| Compound | Symmetry | Case | Functional | Remark | Result |
|---|---|---|---|---|---|
| Y3IrAl3SnGe | P3 | neutral iridium on the aluminum site (Ir_{Al}), 27-atom host supercell, chemical potentials taken from the elemental phases | hybrid DFT (HSE06) | doubtful: it includes the strain energy of another functional's geometry | defect formation energy 0.17 eV |
| hexagonal Pd2Si | - | - | MACE-MPA-0 (machine-learned potential) | - | shear modulus (Hill average) 49.48 GPa; Young's modulus (Hill average) 135.6 GPa; elastic constant C11 231.9 GPa; elastic constant C12 152.3 GPa; elastic constant C13 153.7 GPa; elastic constant C33 188.2 GPa |
| La8SbP3Te4 | R-3m | selenium substitutional on phosphorus (Se_{P}), on 1 of 6 sublattice sites | DFT-PBEsol | - | density of states within about 0.4 eV of the Fermi level 0.445 states/eV per atom |
| Hg2Zn2S3Se | Cm | neutral selenium on the mercury site (Se_{Hg}) (next to 4 S), 32-atom simulation cell | hybrid DFT (HSE06) | - | mean outward shift of the defect site's first shell of neighbours 0.029 Å; largest shift of a host atom 0.210 Å |
| KAgSe (100) surface | P4/nmm | film 17.8 angstroms in thickness | PBEsol+D3(BJ) | doubtful: it includes the strain energy of another functional's geometry | surface energy 0.72 J/m² |
| Sr3Au9Ag2 | C2/m | zinc substitutional on gold (Zn_{Au}) (8-fold site), on 1 of 18 sublattice sites | DFT-PBEsol | - | substitution energy -0.12 eV |
| TaP (100) surface | I41md | film 8.3 angstroms in thickness | DFT (r2SCAN) | - | work function 4.84 eV |
| Mg2PdAu6 (010) surface | C2/m | film 7.9 angstroms in thickness | hybrid DFT (HSE06) | doubtful: it includes the strain energy of another functional's geometry | surface energy 1.14 J/m² |
| SrCa2Al | - | slab cut parallel to the (110) plane, thickness t ≈ 8 Å (ordered-cell indices) | AM05 | - | density of states within about 0.2 eV of the Fermi level 0.896 states/eV per atom |
| V2CrCo | P4/mmm | neutral cobalt on the chromium site (Co_{Cr}), 32-atom simulation cell | BEEF-vdW | - | density of states within about 0.4 eV of the Fermi level 0.988 states/eV per atom; spin polarisation near the Fermi level 31.08 %; net spin moment of the cell 10.45 μB; largest spin moment on one atom 1.100 μB |
| YTi2Al4 (100) surface | I4/mmm | film 6.8 angstroms in thickness | hybrid DFT (HSE06) | - | work function 4.44 eV |
| SnSi7Ge8 | Amm2 | neutral germanium-site vacancy (V_{Ge}) (site 3 of 4), 32-atom simulation cell | hybrid DFT (HSE06) | - | calculated gap between filled and empty levels 0.000 eV |
| In3Ga3S8 | Imm2 | - | DFT (LDA) | - | density of states within about 0.4 eV of the Fermi level 0.280 states/eV per atom |
| Ca2Pt2Cd | Immm | (010) surface, 11.6 Å film | DFT-PBEsol | - | surface energy 1.16 J/m² |
| Pb2SnS3 (001) surface | Immm | film 6.2 angstroms in thickness | DFT (r2SCAN) | - | surface energy 0.57 J/m² |
| Au2AgZn | R-3m | - | hybrid DFT (HSE06) | doubtful: it includes the strain energy of another functional's geometry | energy of formation -0.10 eV per atom |
| Ta2Mo2SSe7 | Pm | bismuth substitutional on selenium (Bi_{Se}) (site 4 of 7), on 1 of 14 sublattice sites | optB88-vdW | doubtful: it includes the strain energy of another functional's geometry | substitution energy 2.18 eV |
| Sc2Rh6B (111) surface | Fm-3m | film 18.3 angstroms in thickness | MACE-MPA-0 (machine-learned potential) | - | surface energy 2.00 J/m² |
| Ta3W | R-3m | neutral tungsten-site vacancy (V_{W}), W-rich limit, 32-atom supercell | hybrid DFT (HSE06) | doubtful: it includes the strain energy of another functional's geometry | defect formation energy 4.16 eV |
| Zr5MnSb2 (101) surface | I4/mcm | film 12.2 angstroms in thickness | DFT (r2SCAN) | doubtful | work function 3.49 eV |
| Ti4SiN2 | Cmcm | neutral titanium on the silicon site (Ti_{Si}), 42-atom host supercell, chemical potentials taken from the elemental phases | DFT (r2SCAN) | - | defect formation energy 3.16 eV |
| AuSb (100) surface | Pnma | film 12.3 angstroms in thickness | DFT-PBEsol | - | mean distance to the nearest neighbour 2.767 Å; distance between the film's outermost nuclei 10.60 Å; shortest distance between two atoms 2.729 Å |
| Ca5AuSi2 | Fmmm | gallium substitutional on silicon (Ga_{Si}), on 1 of 8 sublattice sites | hybrid DFT (HSE06) | - | density of states within about 0.4 eV of the Fermi level 0.467 states/eV per atom |
| CsAlCl4 (100) surface | Pnma | film 17.5 angstroms in thickness | PET-OMat-S (machine-learned potential) | - | surface energy 0.07 J/m² |
| Ni7GaP2 (100) surface | I4/mmm | film 3.6 angstroms in thickness | r²SCAN+rVV10 | - | work function 4.81 eV |
| Zr6AlAs2 | P-62m | - | DFT-PBEsol | - | volume 19.8 Å³ per atom |
| GaB4As5 | Cm | aluminum substitutional on gallium (Al_{Ga}), on 1 of 5 sublattice sites | DD-r²SCANH | - | calculated widest gap near the Fermi level 1.133 eV; calculated gap between filled and empty levels 1.133 eV |
| CdIn4P4Se (11-20) surface | R3m | film 8.4 angstroms in thickness | PET-OMat-S (machine-learned potential) | - | surface energy 0.50 J/m² |
| Ba5Ca (101) surface | P4/mmm | film 13.7 angstroms in thickness | DFT-PBEsol | - | surface energy 0.42 J/m² |
| SrMoF6 | R-3 | - | DFT-PBEsol | doubtful: the average over energy may be far from the value at the Fermi level itself, and can even change the other way | density of states within about 0.4 eV of the Fermi level 0.515 states/eV per atom |
| Co3Cu4 (100) surface | I4mm | film 5.0 angstroms in thickness | PET-OMat-S (machine-learned potential) | doubtful: the cells may differ in a second way, such as a distortion that only some of them made, so their differences needn't come from the stated change | surface energy 1.82 J/m² |
| rhombohedral BiFeO3 | R3c | platinum substitutional on bismuth (Pt_{Bi}), on 1 of 8 sublattice sites | DD-RSH-CAM | doubtful | calculated widest gap near the Fermi level 1.424 eV; calculated gap between filled and empty levels 1.424 eV; net spin moment of the cell 1 μB; largest spin moment on one atom 4.339 μB |